First-principles data

Q: What does TM give for WMoTa10 [C2/m, #12]?
A: The density of states within about 0.4 eV of the Fermi level is 1.132 states/eV per atom.

Q: What does r2SCAN-L give for Mo4W [P-1]?
A: The density of states within about 0.4 eV of the Fermi level is 0.627 states/eV per atom.